Bi/Ta co-substituted rutile TiO₂ (1 Bi and 1 Ta per 8 f.u., each replacing one Ti), minimum-energy configuration among those examined, no residual stress, sp. gr. Cm, rutile parent-cell axes (a ≤ b) / PBEsol on r2SCAN+rVV10 geometries (remark: this method missed its lab check) / optical dielectric constant along the a axis: 6.63 / ε^∞_bb: 6.63 / high-frequency relative permittivity parallel to the c axis: 7.85
rutile-type TiO₂ with 2 Ge substituted for Ti per 8 formula units, SQS, no configurational averaging, zero stress, space group: Cm, axes: ideal rutile cell, a ≤ b / r2SCAN+rVV10 (remark: not checked against measurements; from finite fields, so perhaps 2-3% low) / optical dielectric constant along the a axis: 5.74 / ε^∞_bb: 5.74 / high-frequency relative permittivity parallel to the c axis: 6.72
(La, Al) co-substituted perovskite CaTiO₃ (1 La on Ca sites and 1 Al on Ti sites per 8 formula units), one special quasirandom structure, stress-free, space group P1, pseudo-cubic axes ordered a ≤ b ≤ c / DFT-PBEsol (remark: the same calculation in PBEsol on the r2SCAN+rVV10 structure missed its lab check) / optical dielectric constant along the a axis: 5.93 / ε^∞_bb: 5.99 / high-frequency relative permittivity parallel to the c axis: 5.92
rutile TiO2 with 2 Gd for Ti and 1 O vacancy in 16 formula units, lowest arrangement found, stress-free, space group P1, the ideal rutile cell's axes a ≤ b / DFT (LDA) (remark: the same calculation in PBEsol on the r2SCAN+rVV10 structure missed its lab check; the rutile cell is partly reconstructed; the rutile cell can't hold a distortion that may lower it) / optical dielectric constant along the a axis: 6.39 / ε^∞_bb: 6.29 / high-frequency relative permittivity parallel to the c axis: 7.22